First-principles data

Q: What does r2SCAN+rVV10 give for tetragonal CdZnTe<sub>2</sub>(100) [zincblende (110)] covered by cubic AuZn(110) (remark: this method failed a lab check: work of separation)?
A: The work of separation is 0.946 J/m².